Computed values

MoSi2-type PdTi2 by EAM (force field) => lowest zone-centre optic mode frequency (negative when imaginary) 184.4 cm⁻¹
monoclinic Li4RbCsCl6 (C2/m) by GGA-PBEsol => mean atomic volume 23 Å^3/atom
tetragonal Ag2IrHf (P4/mmm) by PET-OMAD-S (machine-learned potential) (remark: without LO-TO splitting) => highest optical phonon frequency at Γ 196 cm⁻¹
hexagonal AgBaP (P-6m2) by PET-OMAD-S (machine-learned potential) => bulk elastic modulus 52 GPa